Simulation summary

PBEsol run on rhombohedral NiIn₂Co₅ (R3m) finished: theoretical band-gap energy = 0.0 eV
PBEsol run on CsGdS2 (P63/mmc) finished: theoretical band-gap energy = 1.8 eV
TASK run on trigonal PbCaSeO₆ (P312) finished: theoretical band-gap energy = 2.7 eV
HSEsol run on monoclinic IrRb₄O₄ (C2/m) finished: theoretical band-gap energy = 1.5 eV